Relaxed structures from a DFT study of interstitial H in amorphous In-Ga-Mg oxide (In:Ga:Mg = 1:1:1)

They can include metastable forms and reference structures, such as a clean host or a free molecule. Learned potentials proposed many of the starting structures, and made any amorphous part.

A periodic cell (Ga22HIn22Mg22O88, charge +1), relaxed in HSE06:
155
Lattice="12.3626 0 0 0 12.3626 0 0 0 12.3626" pbc="T T T"
Mg 9.253 2.835 0.046
O 11.551 3.974 0.034
Mg 2.686 2.897 0.387
O 4.923 3.367 0.382
In 3.069 9.126 0.512
Ga 5.092 5.217 0.607
O 6.696 6.113 0.623
Ga 10.684 5.439 0.987
O 9.016 4.532 1.105
Ga 0.198 8.196 1.05
O 10.928 9.04 1.126
O 4.971 8.459 1.164
In 6.805 9.706 1.235
Mg 4.256 12.029 1.234
O 0.119 6.379 1.278
Mg 11.119 11.023 1.264
O 0.661 11.543 1.379
O 8.351 8.264 1.538
O 3.451 1.448 1.603
Mg 12.242 2.941 1.641
O 8.305 11.19 1.598
Mg 1.964 5.462 1.88
O 3.989 5.934 1.928
O 9.858 1.927 1.961
Ga 5.127 2.34 1.977
O 1.756 3.564 1.965
In 7.968 0.933 2.079
Mg 7.938 6.237 2.147
O 1.674 8.943 2.087
O 5.825 0.498 2.166
O 6.976 2.762 2.435
O 9.978 6.465 2.63
Ga 9.944 8.286 2.58
O 11.398 4.398 2.726
Ga 4.848 7.411 2.745
Ga 1.71 10.788 2.678
O 3.55 10.98 2.749
Mg 9.442 3.772 2.926
O 10.705 11.302 3.14
H 5.732 0.441 3.185
O 0.117 1.869 3.32
In 2.246 2.078 3.328
O 6.351 9.997 3.333
Ga 8.858 10.919 3.32
Ga 11.772 6.185 3.397
O 6.531 7.162 3.457
O 11.786 8.117 3.546
O 4.64 3.056 3.622
O 1.342 6.171 3.713
In 10.68 0.957 3.844
O 7.944 4.838 3.809
Mg 1.549 8.139 3.855
O 3.706 8.124 3.979
O 9.196 9.262 4.01
Ga 4.887 10.825 4.041
O 8.52 0.207 4.078
Ga 6.562 3.461 4.1
O 0.857 10.572 4.259
Mg 12.075 3.549 4.432
Mg 11.33 9.85 4.404
O 5.555 0.122 4.632
O 10.107 2.876 4.709
Mg 7.325 8.873 4.657
O 2.414 0.577 4.824
Mg 3.833 4.359 4.905
Ga 7.07 6.063 4.886
O 1.889 3.484 4.951
O 5.747 4.848 5.231
O 11.602 5.413 5.195
Ga 0.94 11.978 5.484
O 7.225 2.582 5.647
Mg 7.339 0.086 5.682
O 11.607 0.368 5.705
Ga 3.576 8.616 5.746
O 1.78 8.247 5.822
O 4.367 10.307 5.755
In 1.268 5.958 5.856
In 4.151 0.865 5.963
O 7.43 7.416 5.999
Ga 8.966 3.142 6.113
O 7.45 10.329 6.12
O 10.998 9.538 6.243
O 3.273 5.722 6.254
O 4.137 2.998 6.441
Ga 2.239 3.007 6.742
O 8.616 4.881 6.833
In 10.527 6.039 6.825
O 1.269 11.029 7.015
In 5.957 3.831 7.101
In 0.373 9.031 7.18
O 8.42 0.379 7.268
O 0.918 4.129 7.293
O 4.47 8.211 7.307
O 0.128 6.858 7.419
In 9.254 9.666 7.357
In 5.782 10.014 7.397
In 10.452 0.471 7.512
O 5.428 0.497 7.551
O 2.512 1.36 7.557
O 9.96 2.653 7.639
Ga 4.071 6.453 7.744
O 9.657 7.559 7.852
In 7.567 6.889 8.023
O 5.731 5.711 8.066
Mg 11.795 3.214 8.244
O 7.502 9.001 8.496
Mg 7.102 0.909 8.576
O 12.147 1.256 8.58
O 7.031 2.972 8.611
O 10.385 11.022 8.565
O 10.81 4.998 8.718
Mg 0.72 5.478 8.736
In 1.386 12.179 8.672
In 8.854 4.017 9.024
In 4.144 1.328 9.053
O 2.71 6.261 9.06
O 0.741 9.323 9.19
O 5.589 10.555 9.38
O 4.169 3.309 9.644
O 8.327 5.992 9.744
O 3.102 12.128 9.796
O 0.517 3.623 9.926
In 10.429 6.815 9.9
Ga 7.192 9.922 10.067
In 1.857 7.895 10.196
In 11.455 10.283 10.218
O 5.88 1.262 10.344
O 7.915 11.689 10.309
Mg 3.389 4.933 10.379
O 0.236 6.39 10.431
O 10.142 8.765 10.449
In 6.014 3.411 10.613
Mg 4.127 10.685 10.648
O 0.451 11.91 10.614
In 12.188 1.764 10.675
O 10.16 1.735 10.92
O 8.018 3.683 11.025
O 3.792 8.631 10.95
O 4.987 5.668 11.159
Ga 9.332 0.145 11.293
Ga 0.497 4.79 11.395
Ga 6.62 0.093 11.497
O 7.189 8.844 11.528
Mg 5.58 7.563 11.677
Mg 8.182 5.495 11.79
O 10.47 11.276 11.852
O 2.244 4.752 11.967
O 9.914 6.51 11.97
O 1.166 8.72 11.956
O 1.216 1.615 12.201
Mg 9.313 8.444 12.172
Ga 1.46 12.126 12.173
O 7.979 1.054 12.319
O 3.01 11.159 12.329
O 5.627 11.195 12.308

A periodic cell (Ga22HIn22Mg22O88, charge +1), relaxed in r2SCAN:
155
Lattice="12.3626 0 0 0 12.3626 0 0 0 12.3626" pbc="T T T"
Mg 9.322 2.767 0.026
O 11.568 3.94 0.014
Mg 2.716 2.898 0.439
O 4.903 3.374 0.38
In 3.076 9.128 0.587
Ga 5.05 5.213 0.657
O 6.679 6.068 0.71
Ga 10.708 5.39 1.045
Ga 0.169 8.204 1.019
O 9.042 4.468 1.119
O 10.887 9.03 1.134
O 5.92 0.665 1.241
O 4.981 8.401 1.21
In 6.793 9.677 1.193
Mg 4.237 12.054 1.19
O 0.137 6.384 1.265
Mg 11.008 11.037 1.261
O 0.59 11.55 1.387
O 8.317 8.221 1.546
Mg 12.244 2.882 1.631
O 8.333 11.133 1.605
O 3.452 1.446 1.701
O 9.936 1.879 1.931
Ga 5.204 2.282 1.944
In 7.984 0.868 2.027
O 1.738 3.596 1.964
Mg 1.941 5.493 1.984
O 3.955 5.941 1.977
O 1.621 8.949 2.095
Mg 7.89 6.218 2.256
O 7.026 2.625 2.546
Ga 9.909 8.276 2.596
O 11.401 4.398 2.718
O 9.945 6.45 2.692
Ga 1.677 10.815 2.674
O 3.54 10.983 2.693
Ga 4.862 7.387 2.827
Mg 9.412 3.684 2.912
O 10.673 11.252 3.17
O 0.137 1.857 3.332
In 2.262 2.1 3.348
O 6.325 10.05 3.28
Ga 8.805 10.888 3.372
Ga 11.728 6.186 3.465
O 4.699 3.159 3.555
O 6.513 7.1 3.638
O 11.731 8.114 3.626
In 10.689 0.925 3.831
O 7.909 4.753 3.782
O 1.307 6.209 3.75
Mg 1.484 8.188 3.887
O 3.662 8.154 3.981
O 9.133 9.217 4.047
Ga 4.914 10.988 3.978
O 8.521 0.207 4.065
Ga 6.542 3.354 4.185
O 0.854 10.539 4.272
Mg 12.078 3.532 4.428
Mg 11.281 9.853 4.455
O 5.555 0.257 4.56
Mg 7.208 8.861 4.593
O 10.125 2.855 4.684
O 2.395 0.57 4.825
Mg 3.908 4.369 4.923
O 1.905 3.511 4.951
Ga 7.261 5.875 5.088
O 11.614 5.38 5.235
O 5.833 4.774 5.431
Ga 0.939 11.971 5.485
Mg 7.316 0.265 5.649
O 11.627 0.394 5.709
O 7.278 2.441 5.68
Ga 3.527 8.763 5.709
O 4.276 10.479 5.691
In 1.285 5.961 5.881
O 1.756 8.257 5.864
In 4.143 0.777 5.976
O 7.484 7.46 6.028
O 7.344 10.335 6.038
Ga 8.959 3.179 6.058
O 3.31 5.716 6.271
O 10.949 9.738 6.331
O 4.146 2.944 6.397
H 8.435 7.598 6.36
O 8.594 4.978 6.541
Ga 2.262 2.984 6.73
In 10.502 6.068 6.839
O 1.303 11.024 7.013
O 4.49 8.314 7.22
In 0.324 9.064 7.203
O 8.471 0.122 7.297
O 0.966 4.148 7.301
In 5.798 3.841 7.352
In 9.147 9.996 7.407
In 5.718 10.213 7.359
In 10.505 0.503 7.528
O 0.08 6.879 7.466
O 5.491 0.39 7.57
O 2.554 1.337 7.571
O 9.939 2.681 7.6
O 9.434 7.662 7.555
Ga 4.08 6.578 7.701
O 5.743 5.864 8.146
Mg 11.813 3.235 8.213
In 7.485 7.081 8.331
O 12.211 1.302 8.533
O 7.104 2.899 8.633
O 7.481 9.175 8.564
Mg 7.17 0.767 8.68
O 10.774 4.995 8.712
Mg 0.788 5.489 8.749
O 10.41 11.141 8.741
In 1.394 12.165 8.687
O 2.734 6.315 9.033
In 4.192 1.311 9.06
In 8.89 3.921 9.122
O 0.804 9.37 9.197
O 4.367 3.418 9.34
O 5.414 10.525 9.348
O 8.404 5.965 9.799
O 0.529 3.642 9.898
O 3.075 12.2 9.879
In 10.523 6.707 10.027
In 1.878 7.915 10.23
Ga 6.994 10.044 10.175
O 7.781 11.781 10.245
Mg 3.472 4.944 10.284
In 11.513 10.234 10.291
O 10.208 8.67 10.409
O 5.799 1.292 10.484
O 0.295 6.362 10.469
O 0.435 11.944 10.636
O 10.151 1.754 10.713
In 12.208 1.774 10.657
In 6.024 3.404 10.707
Mg 4.075 10.693 10.691
O 3.784 8.595 11.024
Ga 9.328 0.113 11.088
O 8.038 3.676 11.081
O 5.04 5.63 11.172
Ga 0.565 4.743 11.421
O 7.218 8.753 11.469
Mg 5.575 7.538 11.72
Ga 6.529 0.232 11.803
O 10.4 11.241 11.814
O 2.336 4.675 11.872
Mg 8.194 5.465 11.897
O 1.107 8.819 11.937
O 9.93 6.491 12.051
Mg 9.287 8.435 12.148
O 5.679 10.955 12.101
Ga 1.428 12.14 12.204
O 8.162 1.039 12.259
O 1.196 1.64 12.25
O 2.981 11.165 12.346

A periodic cell (Ga22HIn22Mg22O88, charge +1), relaxed in HSE06:
155
Lattice="12.3626 0 0 0 12.3626 0 0 0 12.3626" pbc="T T T"
Mg 9.33 2.792 0.014
O 11.56 3.956 0.049
O 4.933 3.407 0.375
Mg 2.7 2.887 0.452
In 3.062 9.137 0.529
Ga 5.049 5.252 0.614
O 6.689 6.083 0.67
O 9.025 4.486 1.124
Ga 10.699 5.398 1.066
Ga 0.191 8.191 1.051
O 10.916 9.028 1.127
O 4.954 8.438 1.169
In 6.791 9.695 1.191
Mg 11.069 11.023 1.24
Mg 4.246 12.072 1.209
O 5.917 0.707 1.26
O 0.123 6.38 1.312
O 0.628 11.541 1.37
O 8.331 8.261 1.528
O 8.3 11.177 1.598
O 3.454 1.473 1.724
Mg 12.194 2.913 1.682
Ga 5.203 2.323 1.941
O 3.935 5.951 1.938
In 7.978 0.903 2.041
O 9.925 1.904 1.964
O 1.704 3.575 1.978
Mg 1.929 5.47 1.977
O 1.654 8.957 2.095
Mg 7.928 6.237 2.173
O 7.045 2.659 2.564
Ga 9.921 8.295 2.579
O 9.944 6.474 2.684
Ga 1.7 10.811 2.673
O 3.546 11.03 2.726
O 11.364 4.41 2.751
Ga 4.786 7.422 2.753
Mg 9.378 3.703 2.929
O 10.687 11.281 3.136
O 6.317 10.079 3.272
Ga 8.833 10.92 3.331
O 0.114 1.875 3.368
In 2.235 2.09 3.359
Ga 11.726 6.2 3.466
O 6.464 7.181 3.506
O 4.713 3.169 3.563
O 11.747 8.128 3.596
In 10.675 0.941 3.849
O 7.897 4.821 3.815
O 1.298 6.194 3.763
Mg 1.5 8.169 3.878
O 3.644 8.131 3.98
O 9.143 9.253 4.014
Ga 4.915 11.001 4.003
O 8.523 0.215 4.069
Ga 6.542 3.389 4.18
O 0.858 10.572 4.261
Mg 11.308 9.872 4.427
Mg 12.047 3.549 4.454
O 5.555 0.251 4.622
Mg 7.229 8.924 4.572
O 10.09 2.869 4.715
O 2.399 0.593 4.866
Mg 3.867 4.35 4.931
Ga 7.018 6.021 4.869
O 1.919 3.497 4.966
O 11.597 5.397 5.245
O 5.773 4.816 5.373
Ga 0.937 11.978 5.495
Mg 7.321 0.254 5.665
O 11.605 0.366 5.71
O 7.246 2.52 5.712
Ga 3.541 8.717 5.715
O 4.33 10.406 5.701
In 1.268 5.969 5.889
O 7.426 7.433 5.942
O 1.76 8.258 5.856
In 4.15 0.826 6.008
Ga 8.972 3.148 6.13
O 7.383 10.32 6.069
O 3.278 5.71 6.275
H 8.397 7.521 6.295
O 10.981 9.684 6.291
O 4.162 2.976 6.441
Ga 2.267 3.002 6.752
O 8.632 4.853 6.872
In 10.517 6.027 6.882
O 1.293 11.029 7.023
O 4.496 8.257 7.225
In 0.341 9.058 7.192
O 8.446 0.219 7.293
In 5.914 3.821 7.253
O 0.944 4.133 7.307
In 9.175 9.881 7.348
O 9.358 7.631 7.362
In 5.737 10.141 7.36
In 10.486 0.475 7.531
O 0.083 6.872 7.466
O 5.46 0.435 7.598
O 2.556 1.365 7.593
O 9.981 2.632 7.647
Ga 4.08 6.521 7.715
O 5.757 5.807 8.108
Mg 11.82 3.202 8.251
In 7.49 7.022 8.275
O 7.5 9.109 8.547
O 12.202 1.252 8.554
Mg 7.15 0.761 8.697
O 7.072 2.891 8.654
O 10.386 11.065 8.654
In 1.417 12.17 8.683
O 10.822 5.004 8.758
Mg 0.772 5.471 8.757
In 8.856 3.999 9.026
O 2.734 6.286 9.045
In 4.186 1.327 9.091
O 0.77 9.317 9.193
O 5.478 10.529 9.333
O 4.322 3.379 9.492
O 8.438 6.016 9.79
O 0.528 3.601 9.923
O 3.09 12.176 9.86
In 10.567 6.669 10.099
Ga 7.063 10.034 10.135
In 1.892 7.902 10.21
In 11.477 10.23 10.233
Mg 3.46 4.934 10.337
O 7.817 11.769 10.275
O 10.219 8.635 10.38
O 5.821 1.252 10.488
O 0.318 6.331 10.489
O 0.442 11.887 10.623
In 12.228 1.728 10.659
In 6.053 3.347 10.694
Mg 4.127 10.706 10.679
O 10.205 1.7 10.826
O 8.059 3.699 11.031
O 3.78 8.64 10.968
Ga 9.326 0.105 11.169
O 4.982 5.737 11.176
Ga 0.565 4.705 11.431
O 7.224 8.79 11.471
Mg 5.561 7.594 11.681
Ga 6.534 0.227 11.831
O 10.392 11.181 11.808
O 2.319 4.665 11.917
Mg 8.19 5.476 11.859
O 1.15 8.73 11.955
O 9.921 6.5 12.079
Mg 9.293 8.457 12.129
O 5.67 10.979 12.147
O 1.256 1.603 12.193
Ga 1.455 12.115 12.174
O 8.149 1.065 12.281
O 3.011 11.169 12.347

A periodic cell (Ga22HIn22Mg22O88, charge -1), relaxed in r2SCAN:
155
Lattice="12.3626 0 0 0 12.3626 0 0 0 12.3626" pbc="T T T"
Mg 9.346 2.855 0.013
O 0.633 1.63 0.178
Mg 2.547 2.718 0.269
O 4.944 3.382 0.362
In 3.058 9.136 0.482
Ga 5.051 5.212 0.623
O 6.661 6.121 0.657
Ga 10.645 5.435 1.009
Ga 0.19 8.208 1.052
O 10.925 9.09 1.091
Mg 4.255 12.026 1.117
O 8.96 4.544 1.151
O 4.959 8.426 1.162
In 6.783 9.673 1.198
Mg 11.245 11.11 1.196
O 5.908 0.675 1.269
O 0.099 6.383 1.264
O 0.822 11.528 1.285
O 8.335 8.248 1.539
O 8.264 11.19 1.55
Mg 12.178 2.821 1.602
O 3.389 1.383 1.672
Mg 1.944 5.411 1.838
Ga 5.126 2.287 1.912
O 1.719 3.525 1.913
O 3.942 5.934 1.931
In 7.958 0.933 2.039
O 9.888 1.95 1.963
O 1.695 8.942 2.071
Mg 7.903 6.203 2.204
Ga 9.95 8.302 2.545
O 6.958 2.663 2.566
Ga 1.779 10.812 2.649
O 11.374 4.387 2.696
O 9.959 6.479 2.66
Ga 4.825 7.395 2.75
O 3.631 10.999 2.703
Mg 9.391 3.746 2.944
O 10.704 11.301 3.064
In 2.251 2.097 3.336
O 6.393 10.047 3.32
Ga 8.84 10.908 3.265
O 0.11 1.85 3.384
Ga 11.771 6.18 3.371
O 4.608 3.107 3.543
O 6.488 7.12 3.518
O 11.806 8.133 3.491
O 1.337 6.158 3.68
In 10.65 0.952 3.84
Mg 1.552 8.124 3.828
O 7.884 4.798 3.854
O 8.524 0.193 4.049
O 3.674 8.11 3.971
O 9.206 9.264 3.984
Ga 4.976 10.977 4.024
Ga 6.493 3.361 4.205
O 0.869 10.596 4.205
Mg 12.051 3.548 4.409
Mg 11.329 9.871 4.362
Mg 7.327 8.838 4.626
O 5.549 0.218 4.731
O 10.083 2.89 4.712
O 2.369 0.636 4.932
O 1.832 3.528 4.943
Mg 3.835 4.334 4.913
Ga 7.025 5.984 4.986
O 11.594 5.42 5.169
O 5.752 4.725 5.404
Ga 0.887 11.987 5.454
Mg 7.357 0.261 5.663
O 11.518 0.283 5.699
O 7.244 2.447 5.688
Ga 3.547 8.68 5.714
O 4.381 10.35 5.718
In 1.268 5.913 5.832
O 1.761 8.245 5.797
O 7.371 7.413 6.026
In 4.106 0.754 6.138
Ga 8.917 3.178 6.108
O 7.477 10.285 6.077
O 3.28 5.717 6.241
O 10.977 9.491 6.199
O 4.037 2.937 6.373
Ga 2.175 2.937 6.721
O 8.619 4.92 6.801
In 10.517 6.025 6.819
O 1.256 10.992 6.95
In 0.345 9.005 7.167
O 0.876 4.093 7.28
O 4.418 8.234 7.288
In 5.84 9.916 7.346
O 8.331 0.257 7.37
In 5.699 3.715 7.391
O 0.131 6.829 7.417
In 9.246 9.68 7.362
In 10.382 0.458 7.543
O 9.939 2.63 7.594
O 2.463 1.369 7.707
Ga 4.056 6.47 7.729
O 5.259 0.653 7.827
O 9.669 7.558 7.873
In 7.577 6.864 8.049
O 5.709 5.749 8.106
Mg 11.767 3.162 8.238
O 12.135 1.205 8.532
O 7.52 9.001 8.534
O 10.444 10.987 8.576
In 1.387 12.105 8.639
O 7.086 2.905 8.678
O 10.807 4.963 8.714
Mg 0.694 5.428 8.734
Mg 7.011 0.778 8.757
O 2.687 6.226 9.037
In 8.884 3.935 9.087
O 0.785 9.322 9.168
O 5.574 10.553 9.29
H 3.129 11.674 9.289
In 3.934 1.335 9.411
O 4.361 3.441 9.367
O 8.338 5.962 9.764
O 0.499 3.594 9.909
In 10.422 6.804 9.911
Ga 7.161 9.986 10.104
In 1.847 7.846 10.187
Mg 3.404 4.889 10.341
In 11.533 10.288 10.259
O 7.843 11.743 10.32
O 0.211 6.363 10.424
O 5.815 1.243 10.52
O 10.206 8.772 10.473
O 0.585 11.915 10.583
In 12.191 1.708 10.651
O 10.115 1.803 10.662
In 6.039 3.37 10.693
Mg 4.249 10.528 10.658
O 3.812 8.549 10.934
Ga 9.329 0.188 11.148
O 2.745 1.348 11.118
O 8.039 3.702 11.085
O 4.963 5.659 11.171
Ga 0.447 4.745 11.39
O 7.238 8.762 11.472
Mg 5.593 7.522 11.67
Ga 6.555 0.21 11.841
Mg 8.161 5.51 11.827
O 10.537 11.401 11.793
O 2.211 4.702 11.916
O 1.144 8.711 11.93
O 9.885 6.527 11.996
Ga 1.64 0.02 12.116
O 5.69 10.948 12.136
Mg 9.287 8.45 12.152
O 3.071 11.134 12.167
O 8.152 1.107 12.283
O 11.423 4.002 12.353

A periodic cell (Ga22HIn22Mg22O88, charge -1), relaxed in HSE06:
155
Lattice="12.3626 0 0 0 12.3626 0 0 0 12.3626" pbc="T T T"
Mg 9.34 2.85 0.008
O 0.628 1.62 0.168
Mg 2.513 2.703 0.269
O 4.996 3.403 0.356
In 3.061 9.136 0.471
Ga 5.058 5.232 0.612
O 6.674 6.123 0.647
Ga 10.645 5.431 1.006
O 8.964 4.537 1.144
Ga 0.201 8.202 1.08
O 10.939 9.083 1.091
Mg 4.241 12.043 1.132
O 4.954 8.436 1.162
In 6.784 9.676 1.201
Mg 11.26 11.096 1.183
O 5.895 0.687 1.263
O 0.098 6.38 1.29
O 0.831 11.519 1.275
O 8.34 8.262 1.53
Mg 12.178 2.827 1.598
O 8.243 11.2 1.558
O 3.393 1.412 1.693
Ga 5.131 2.307 1.911
O 1.709 3.523 1.916
Mg 1.945 5.402 1.851
O 3.943 5.936 1.922
In 7.95 0.935 2.042
O 9.875 1.943 1.972
O 1.712 8.953 2.08
Mg 7.907 6.202 2.191
Ga 9.952 8.303 2.533
O 6.957 2.65 2.574
O 9.96 6.484 2.647
Ga 1.783 10.814 2.649
O 11.365 4.388 2.695
Ga 4.822 7.394 2.74
O 3.628 11.033 2.729
Mg 9.388 3.742 2.939
O 10.71 11.309 3.048
In 2.24 2.108 3.343
O 6.385 10.039 3.321
Ga 8.858 10.914 3.253
O 0.108 1.856 3.385
Ga 11.772 6.182 3.362
O 4.626 3.13 3.549
O 6.484 7.116 3.505
O 11.817 8.135 3.475
O 1.336 6.152 3.688
In 10.651 0.957 3.832
O 7.876 4.8 3.847
Mg 1.569 8.107 3.823
O 8.53 0.188 4.041
O 3.677 8.088 3.973
O 9.214 9.269 3.967
Ga 4.983 10.977 4.036
Ga 6.5 3.365 4.207
O 0.865 10.635 4.202
Mg 12.038 3.555 4.4
Mg 11.344 9.872 4.353
Mg 7.338 8.839 4.621
O 10.088 2.889 4.712
O 5.545 0.211 4.765
O 1.843 3.532 4.944
Mg 3.846 4.331 4.932
O 2.36 0.677 4.977
Ga 7.009 5.987 4.966
O 11.593 5.427 5.164
O 5.762 4.721 5.422
Ga 0.879 12.002 5.465
Mg 7.367 0.301 5.649
O 11.505 0.292 5.695
O 7.265 2.448 5.667
Ga 3.555 8.669 5.708
O 4.411 10.32 5.718
In 1.267 5.905 5.825
O 1.766 8.262 5.788
O 7.375 7.398 6.015
Ga 8.925 3.175 6.108
O 7.499 10.247 6.096
In 4.113 0.784 6.152
O 10.992 9.48 6.189
O 3.269 5.715 6.252
O 4.038 2.952 6.401
Ga 2.168 2.94 6.72
O 8.645 4.91 6.814
In 10.533 6.015 6.823
O 1.229 11.009 6.967
In 0.354 9.004 7.159
O 0.864 4.085 7.276
O 4.42 8.224 7.279
In 9.254 9.647 7.339
In 5.854 9.883 7.344
O 8.319 0.281 7.358
In 5.685 3.742 7.418
O 0.145 6.823 7.398
In 10.367 0.453 7.532
O 9.933 2.627 7.604
O 2.456 1.398 7.735
Ga 4.048 6.473 7.736
O 5.229 0.68 7.85
O 9.674 7.547 7.856
In 7.584 6.865 8.038
O 5.707 5.764 8.105
Mg 11.76 3.154 8.242
O 12.109 1.19 8.538
O 7.528 8.986 8.537
O 10.413 10.976 8.546
In 1.388 12.132 8.639
Mg 6.999 0.787 8.741
O 7.079 2.916 8.668
O 10.806 4.968 8.714
Mg 0.692 5.426 8.723
O 2.689 6.229 9.046
In 8.87 3.958 9.055
O 0.752 9.289 9.168
O 5.576 10.535 9.275
H 3.113 11.683 9.296
In 3.928 1.358 9.424
O 4.385 3.452 9.41
O 8.345 5.965 9.746
O 0.475 3.567 9.907
In 10.425 6.794 9.911
Ga 7.162 9.984 10.095
In 1.841 7.843 10.187
In 11.501 10.294 10.22
O 7.842 11.736 10.327
Mg 3.418 4.904 10.361
O 0.213 6.344 10.414
O 5.817 1.231 10.519
O 10.221 8.752 10.472
O 0.574 11.906 10.57
In 12.172 1.694 10.653
O 10.117 1.775 10.703
In 6.061 3.331 10.711
Mg 4.263 10.533 10.661
O 3.801 8.572 10.923
O 2.755 1.331 11.131
O 8.049 3.706 11.063
Ga 9.317 0.173 11.174
O 4.931 5.724 11.191
Ga 0.448 4.726 11.374
O 7.234 8.774 11.47
Mg 5.587 7.55 11.67
Ga 6.547 0.203 11.848
Mg 8.163 5.507 11.817
O 10.53 11.374 11.785
O 2.204 4.665 11.902
O 9.885 6.517 11.988
O 1.179 8.644 11.959
Ga 1.635 0.005 12.099
Mg 9.289 8.441 12.143
O 5.691 10.948 12.145
O 3.076 11.132 12.178
O 8.139 1.103 12.291
O 11.433 4.007 12.36

A periodic cell (Ga22HIn22Mg22O88, charge -1), relaxed in r2SCAN:
155
Lattice="12.3626 0 0 0 12.3626 0 0 0 12.3626" pbc="T T T"
O 1.142 1.706 0.018
Mg 9.288 2.764 0.033
O 4.858 3.394 0.403
Mg 2.7 2.969 0.461
Ga 5.019 5.25 0.617
O 6.665 6.047 0.658
In 3.067 9.303 0.712
Ga 0.151 8.068 0.801
O 0.066 6.224 0.937
Ga 10.622 5.367 0.986
O 8.966 4.465 1.119
O 10.906 8.944 1.132
O 5.902 0.743 1.199
O 4.951 8.384 1.183
In 6.774 9.61 1.202
Mg 4.282 12.072 1.151
Mg 11.216 10.911 1.314
O 8.32 8.194 1.539
O 0.746 11.48 1.487
Mg 12.289 2.954 1.625
O 8.213 11.152 1.632
O 3.414 1.434 1.714
O 1.705 8.286 1.825
Mg 1.946 5.612 1.912
O 9.826 1.893 1.985
Ga 5.153 2.302 1.964
O 1.766 3.672 2.022
O 3.994 5.858 2.045
In 7.904 0.878 2.081
Mg 7.887 6.168 2.179
O 6.974 2.683 2.549
O 9.917 6.411 2.632
Ga 9.907 8.237 2.575
O 3.611 10.826 2.579
O 11.367 4.401 2.719
Ga 4.829 7.378 2.785
Mg 9.397 3.695 2.925
Ga 1.821 11.28 2.962
O 10.7 11.245 3.143
O 0.078 1.936 3.323
O 6.362 9.843 3.289
Ga 8.83 10.888 3.332
In 2.243 2.158 3.381
Ga 11.641 6.144 3.509
O 6.51 7.08 3.512
O 11.665 8.041 3.613
O 4.656 3.004 3.682
O 1.203 6.184 3.731
In 10.661 0.942 3.81
Mg 1.431 8.235 3.772
O 7.953 4.764 3.868
Ga 5.003 10.84 3.929
O 3.628 8.102 3.953
O 9.174 9.225 4.014
O 8.573 0.188 4.101
Ga 6.564 3.369 4.199
O 0.831 10.305 4.198
O 5.783 0.1 4.343
O 2.062 0.229 4.265
Mg 11.229 9.771 4.414
Mg 12.034 3.545 4.454
O 10.099 2.868 4.718
Mg 7.318 8.827 4.702
Ga 7.1 6.004 4.942
O 1.933 3.492 5.016
Mg 3.882 4.363 4.96
O 5.785 4.785 5.323
O 11.518 5.372 5.267
Ga 0.787 11.823 5.423
In 4.353 0.864 5.64
O 4.339 10.364 5.612
Mg 7.379 0.085 5.713
O 11.558 0.343 5.697
O 7.251 2.453 5.72
Ga 3.531 8.682 5.69
O 1.732 8.254 5.814
In 1.229 6.048 5.869
O 7.503 7.369 6.021
Ga 8.97 3.127 6.122
O 7.381 10.331 6.052
O 3.245 5.739 6.265
O 10.95 9.679 6.291
O 4.165 3.109 6.725
Ga 2.311 3.217 6.837
H 2.625 0.984 6.929
O 8.531 4.816 6.877
In 10.439 6.067 6.868
O 1.303 11.065 6.973
In 0.331 9.07 7.192
In 6.021 3.905 7.256
O 0.89 4.237 7.318
O 4.43 8.292 7.256
O 8.534 0.032 7.375
In 5.704 10.244 7.354
O 5.639 0.269 7.479
O 0.059 6.919 7.455
In 9.232 9.923 7.474
In 10.542 0.467 7.607
O 9.956 2.606 7.642
O 2.254 1.519 7.692
Ga 4.041 6.542 7.735
O 9.645 7.617 7.907
O 5.71 5.828 8.12
In 7.536 7.032 8.095
Mg 11.805 3.248 8.277
O 7.536 9.133 8.509
O 12.183 1.306 8.646
Mg 7.21 0.677 8.731
O 7.046 2.817 8.669
O 10.769 4.987 8.737
O 10.615 11.046 8.74
Mg 0.708 5.548 8.788
In 1.282 12.038 8.776
In 4.256 1.271 8.876
In 8.828 3.965 9.069
O 2.688 6.322 9.068
O 0.892 9.505 9.134
O 5.487 10.426 9.39
O 3.152 12.089 9.605
O 4.18 3.235 9.69
O 8.277 5.965 9.746
In 10.376 6.824 9.904
O 0.533 3.749 9.972
Ga 7.104 9.945 10.128
In 1.839 7.998 10.244
O 7.877 11.675 10.329
O 5.841 1.111 10.409
Mg 3.366 4.917 10.36
O 0.219 6.496 10.45
O 10.13 8.771 10.487
In 11.606 10.182 10.456
In 12.201 1.885 10.743
In 5.993 3.215 10.723
Mg 4.087 10.71 10.657
O 0.459 12.019 10.74
O 10.152 1.719 10.794
O 7.984 3.642 11.067
O 3.653 8.697 11.105
Ga 9.378 0.082 11.22
O 4.855 5.779 11.207
Ga 0.461 4.921 11.519
O 7.184 8.722 11.488
Mg 5.451 7.61 11.674
Ga 6.562 0.141 11.805
Mg 8.108 5.465 11.795
O 0.782 9.071 11.766
O 10.502 11.273 11.95
O 2.241 4.777 11.979
O 9.849 6.453 11.967
Mg 9.248 8.386 12.164
O 5.628 10.941 12.202
O 8.145 1.017 12.294
O 2.998 11.282 12.272
Ga 1.429 12.219 12.299
O 11.487 3.871 12.355
